Calculated properties

According to r2SCAN+SOC, a neutral vacancy on the tin sublattice (VSn) in orthorhombic La₅SnGe₂ (Fmmm) (32-atom host supercell) has a density of states within about 0.4 eV of the Fermi level of 1.075 states/eV per atom.
According to r2SCAN meta-GGA, a neutral vacancy on the nickel sublattice (VNi) (next to 8 Cu and 4 Ni) in tetragonal Ni₃Cu₄ (I4/mmm) (35-atom host supercell) has a mean outward shift of the defect site's first shell of neighbours of -0.021 Å and a largest shift of a host atom of 0.038 Å.